Compound & Space group & Case & Theory & Remark & Result \\
\hline
orthorhombic SSn & Pnma & mobile holes (h⁺) & r2SCAN + spin-orbit coupling & The undoped crystal's own electrons and holes change the coefficient by 10 μV/K or more up to 10¹⁸ per cm³ at 900 K, and the second set's often at heavier doping and lower temperature too. Those values hang on the gap, and on giving electrons and holes the same relaxation time. r2SCAN usually makes a gap too narrow. HSE06 gives these bands a gap of 1.17 eV & highest power factor normalised by the relaxation time at 300 K 9.1 ×10¹⁰ W/(m K² s); highest power factor normalised by the relaxation time at 600 K 23 ×10¹⁰ W/(m K² s); highest power factor normalised by the relaxation time at 900 K 39 ×10¹⁰ W/(m K² s) \\
Ga$_2$Se$_4$Zn & P$\bar{4}$2m & n-type conduction & HSE06 + spin-orbit coupling & - & (S²σ/τ)_max at T = 300 K subject to abs(S) ≥ 100 μV/K 1.6 ×10¹⁰ W/(m K² s); (S²σ/τ)_max at T = 600 K subject to abs(S) ≥ 100 μV/K 7.9 ×10¹⁰ W/(m K² s); (S²σ/τ)_max at T = 900 K subject to abs(S) ≥ 100 μV/K 25 ×10¹⁰ W/(m K² s) \\
KAlF4 & P4/mmm & holes & HSE06 + spin-orbit coupling & The holes are so heavy that they may hop rather than move in bands, which the calculation assumes & highest power factor normalised by the relaxation time at 300 K 22 ×10¹⁰ W/(m K² s); highest power factor normalised by the relaxation time at 600 K 32 ×10¹⁰ W/(m K² s); highest power factor normalised by the relaxation time at 900 K 34 ×10¹⁰ W/(m K² s) \\
Ba$_3$Bi$_2$O$_9$Te & P$\bar{3}$c1 & mobile holes (h⁺) & r2SCAN + spin-orbit coupling & - & highest power factor normalised by the relaxation time at 300 K 16 ×10¹⁰ W/(m K² s); highest power factor normalised by the relaxation time at 600 K 22 ×10¹⁰ W/(m K² s); highest power factor normalised by the relaxation time at 900 K 25 ×10¹⁰ W/(m K² s) \\